Computed values

Formula & Space group & System & Functional & Result \\
\hline
Ca2N2S & No. 15 & uniaxial ε_[010] = +1.6%, ε⊥ = 0 & DFT (LDA) & electronic density of states near the Fermi level (within about 0.2 eV) 0.523 states/eV per atom \\
Ca3Pd2Au & No. 123 & - & DFT (LDA) & electronic density of states near the Fermi level (within about 0.2 eV) 0.406 states/eV per atom \\
NbTiMo2Si4 & Pm & - & DFT-PBEsol & electronic density of states near the Fermi level (within about 0.2 eV) 0.562 states/eV per atom; G_Hill 107.6 GPa; modulus of elasticity (Hill average) 273.9 GPa; Poisson's ratio (Hill) 0.272; vL (polycrystal) 7.311 km/s; transverse acoustic velocity vT in polycrystalline form 4.091 km/s \\
Mg3Rh4Al & No. 123 & - & DFT-HSE06 & electronic density of states near the Fermi level (within about 0.2 eV) 0.303 states/eV per atom \\
Ti3AuAl2 & No. 123 & same cell size and shape as Ti3CuAl2 & DFT (LDA) & electronic density of states near the Fermi level (within about 0.2 eV) 0.869 states/eV per atom \\
Pb4Sb2O & No. 139 & - & DFT-HSE06 & electronic density of states near the Fermi level (within about 0.2 eV) 0.071 states/eV per atom \\
TiAg2 & I4/mmm & - & AM05 & electronic density of states near the Fermi level (within about 0.2 eV) 0.704 states/eV per atom; mean carrier speed at the Fermi energy 2.213 10⁵ m/s; near-EF spin polarization 10.82 %; largest on-site spin moment 0.373 μ_B \\
PdCu6Ge & No. 187 & - & DFT-r2SCAN & electronic density of states near the Fermi level (within about 0.2 eV) 0.277 states/eV per atom \\
Sn2Si3 & No. 160 & same cell size and shape as Ge2Si3 & DFT-r2SCAN & electronic density of states near the Fermi level (within about 0.2 eV) 0.072 states/eV per atom \\
LuScIn & No. 129 & same cell size and shape as LaScIn & DFT-r2SCAN & electronic density of states near the Fermi level (within about 0.2 eV) 1.323 states/eV per atom; ħω_p (directional average) 2.484 eV; in-plane Drude plasma frequency 2.631 eV; intraband plasma energy for polarisation parallel to the c axis 2.161 eV; direction-averaged resistivity scaling figure of merit (ρ0λ) 18.66 10⁻¹⁶ Ω m²; ρλ figure of merit for basal-plane transport 17.48 10⁻¹⁶ Ω m² \\
Ru2NiAl3 & No. 65 & same cell size and shape as Ru2PtAl3 & WC & electronic density of states near the Fermi level (within about 0.2 eV) 0.282 states/eV per atom \\
TiW3CN3 & P-6m2 & - & SCAN & electronic density of states near the Fermi level (within about 0.2 eV) 0.245 states/eV per atom \\
Mo2GaC MAX phase & No. 194 & under biaxial strain of +1% in the (0001) plane & DFT (LDA) & electronic density of states near the Fermi level (within about 0.2 eV) 0.557 states/eV per atom; strain energy per atom 1.721 meV/atom; mean in-plane stress (negative in compression) 2.164 GPa \\
Y2RuCo3 & No. 166 & same cell size and shape as Sc2RuCo3 & WC & electronic density of states near the Fermi level (within about 0.2 eV) 1.123 states/eV per atom; near-EF spin polarization -23.22 %; largest on-site spin moment 0.515 μ_B \\
Sc2HfLi & No. 123 & - & OFR2 & electronic density of states near the Fermi level (within about 0.2 eV) 1.217 states/eV per atom; mean carrier speed at the Fermi energy 2.139 10⁵ m/s \\
MoPt & No. 51 & - & MS-PBEl & electronic density of states near the Fermi level (within about 0.2 eV) 0.650 states/eV per atom; mean carrier speed at the Fermi energy 3.986 10⁵ m/s \\